Crystal, System, Method, Remark, Result
gas-phase reaction Sc(N(CH3)2)3 → Sc(CH3NCH2)(N(CH3)2) + HN(CH3)2, -, rev-vdW-DF2//PBE0-D3(BJ), the same calculation in ωB97M-V missed its lab check on main-group barriers; the saddle lies below the separated products, enthalpy barrier at 298 K for one step 134.3 kJ/mol
the gas-phase ligand exchange Ru(C2H5)Cp(CO)2 + AlH(CH3)2 → RuHCp(CO)2 + Al(C2H5)(CH3)2, -, PW6B95-D3(BJ)//ωB97X-D3(BJ), not checked against measurements, "enthalpy of activation at 298 K (singlet pathway, from separated reactants) 94.1 kJ/mol"
gas-phase reaction TiI4 + H2S → TiI3(SH) + HI, -, CCSD(T)//PBE0-D3(BJ), not checked against measurements; the barrier from the reactants' complex may be much higher, "one-step enthalpic barrier at 298 K, measured from the isolated reactants 90.3 kJ/mol"
gas-phase reaction AlI3 + HF → AlFI2 + HI, -, CCSD(T)//PBE0-D3(BJ), not checked against measurements; the reactants first form a complex; the barrier from the reactants' complex may be much higher, "one-step enthalpic barrier at 298 K, measured from the isolated reactants -23.9 kJ/mol"
homogeneous gas reaction MoO₂Br₂ + HCl → MoO(OH)Br₂Cl (addition route), -, ωB97M-V//ωB97X-D3(BJ), "not checked against measurements; part of the path wasn't followed, so the barrier may be higher", "enthalpy of activation at 298 K (singlet pathway, from separated reactants) 64.2 kJ/mol"
gas-phase reaction GaH2(tBu) → GaH3 + Me2C=CH2, -, ωB97M(2)//PBE0-D3(BJ), the same calculation in ωB97M-V missed its lab check, one-step enthalpic barrier at 298 K 137.7 kJ/mol
gas-phase reaction Hf(CH3O)(MeCp)2(CH3) + B(OH)(OSiH3)2 → Hf(OB(OSiH3)2)(MeCp)2(CH3) + CH3OH, second reactant: a molecular model of boron's hydroxyl; surface modeled: silica, PW6B95-D3(BJ)//ωB97X-D3(BJ), not checked against measurements, "enthalpy of activation at 298 K (singlet pathway, from separated reactants) -6.5 kJ/mol"
the gas-phase addition MoO2Cl2 + CH3OH → MoO(CH3O)(OH)Cl2, -, ωB97M-V//ωB97X-D3(BJ), not checked against measurements, "enthalpy of activation at 298 K (singlet pathway, from separated reactants) 66.1 kJ/mol"